crystal, system, method, remark, segregation energy ΔE_seg from a bulk Ru substitutional site (negative if bound) [eV]
In-doped (10-11)[1-210] symmetric tilt GB in hcp Ru, "solute swapped for a Ru atom 2.3 Å from the plane of the boundary, one per 0.66 nm² of boundary area", r2SCAN meta-GGA, this method missed its lab check, -0.28